DFT results

Task: estimate the DFT-r2SCAN result for CrTi3S6 (space group R-3).
Answer: intraband plasma frequency 2.14 eV, v_F,rms 2.81 ×10⁵ m/s, ρλ 31.4 ×10⁻¹⁶ Ω m², smallest principal plasma frequency 1.10 eV, Drude plasma energy (maximum over directions) 2.51 eV and resistivity scaling figure of merit ρλ for the best axis 23.4 ×10⁻¹⁶ Ω m²

Q: What does DFT-r2SCAN give for ZrNiRhSi2 (space group I-4m2)?
A: The intraband plasma frequency is 4.23 eV, the v_F,rms is 4.54 ×10⁵ m/s, the ρλ is 14.4 ×10⁻¹⁶ Ω m², the smallest principal plasma frequency is 3.35 eV, the Drude plasma energy (maximum over directions) is 5.59 eV and the resistivity scaling figure of merit ρλ for the best axis is 9.14 ×10⁻¹⁶ Ω m².